Calculated properties

formula	system	theory	remark	Hf 4f7/2 BE (vs. E$_{vac}$ of the adsorbate-free surface, one-point calibration to experiment) [eV]
clean (001)-oriented monoclinic HfO$_{2}$ surface	Hf atom (bonded to 4 Cl, and to 2 O of the surface) of intact adsorbed HfCl4, coverage = 0.95/nm2	PBEsol ΔSCF on r2SCAN+rVV10 geometries	its lab check passed, but had no case like this; the surface is metastable, as it has a lower form; partly dissociated, with a bond stretched by over 18%; its calibration, in a metal, may not carry over; a bond of the surface opens; less sure for a transition metal in a compound	22.01